Q: What does PBE0-D3(BJ) on a saddle from the learned potential OrbMol-v2 give for the homogeneous gas reaction RuO$_{4}$ + H$_{2}$S → RuO$_{3}$(OH)(SH) (addition route) (remark: not checked against measurements; DFT didn't confirm this saddle)?
A: The transition-state electronic energy relative to the separated reactants (singlet path) is 93.0 kJ/mol.

Task: estimate the PW6B95-D3(BJ) on a saddle from the learned potential OrbMol-v2 result for the oxidative addition CoCl$_{2}$(g) + SiH$_{2}$Cl$_{2}$(g) → CoH(SiHCl$_{2}$)Cl$_{2}$(g) (remark: not checked against measurements; DFT didn't confirm this saddle).
Answer: transition-state electronic energy relative to the separated reactants (quartet path) 243.0 kJ/mol

Q: What does r²SCAN-D4 on a saddle from the learned potential OrbMol-v2 give for the ligand-exchange pathway from MoO$_{2}$F$_{2}$ + TiCl$_{4}$ to MoO$_{2}$ClF + TiCl$_{3}$F in the gas phase (remark: not checked against measurements; DFT didn't confirm this saddle)?
A: The transition-state electronic energy relative to the separated reactants (singlet path, step 1 of 2) is -15.6 kJ/mol.

Task: estimate the ωB97M-V on a saddle from the learned potential OrbMol-v2 result for the ligand-exchange pathway from RuH$_{2}$Cl$_{2}$ + SiH$_{4}$ to RuH$_{3}$Cl + SiH$_{3}$Cl in the gas phase (remark: not checked against measurements; DFT didn't confirm this saddle).
Answer: transition-state electronic energy relative to the separated reactants (singlet path, step 1 of 2) 27.1 kJ/mol and transition-state electronic energy relative to the separated reactants (triplet path) 99.9 kJ/mol

Q: What does PBE0-D3(BJ) on a saddle from the learned potential OrbMol-v2 give for the oxidative addition MoBr$_{4}$(g) + HI(g) → MoHBr$_{4}$I(g) (remark: not checked against measurements; DFT didn't confirm this saddle)?
A: The transition-state electronic energy relative to the separated reactants (singlet path) is 91.8 kJ/mol and the transition-state electronic energy relative to the separated reactants (triplet path) is 127.0 kJ/mol.

Task: estimate the ωB97M-V on a saddle from the learned potential OrbMol-v2 result for the oxidative addition Ru(C$_{6}$H$_{6}$)(g) + GeH$_{4}$(g) → RuH(C$_{6}$H$_{6}$)(GeH$_{3}$)(g) (remark: not checked against measurements; DFT didn't confirm this saddle).
Answer: transition-state electronic energy relative to the separated reactants (singlet path) 32.8 kJ/mol

Q: What does PBE0-D3(BJ) on a saddle from the learned potential OrbMol-v2 give for the gas-phase oxidative addition CuCp + CH4 → CuH(CH3)Cp (remark: not checked against measurements; DFT didn't confirm this saddle)?
A: The transition-state electronic energy relative to the separated reactants (triplet path) is 284.2 kJ/mol.

Q: What does PBE0-D3(BJ) on a saddle from the learned potential OrbMol-v2 give for the gas-phase abstraction AlH(CH3)2 + F → Al(CH3)2 + HF (remark: not checked against measurements; DFT didn't confirm this saddle)?
A: The transition-state electronic energy relative to the separated reactants (doublet path) is -236.7 kJ/mol.

Q: What does PW6B95-D3(BJ) on a saddle from the learned potential OrbMol-v2 give for the ligand-exchange pathway from RhF$_{6}$ + AlI$_{3}$ to RhF$_{5}$I + AlFI$_{2}$ in the gas phase (remark: not checked against measurements; DFT didn't confirm this saddle)?
A: The transition-state electronic energy relative to the separated reactants (quartet path, step 2 of 2) is -441.2 kJ/mol.

Q: What does ωB97M-V on a saddle from the learned potential OrbMol-v2 give for the ligand-exchange pathway from CuI + TiCl$_{4}$ to CuCl + TiCl$_{3}$I in the gas phase (remark: not checked against measurements; DFT didn't confirm this saddle)?
A: The transition-state electronic energy relative to the separated reactants (singlet path, step 1 of 2) is -50.1 kJ/mol.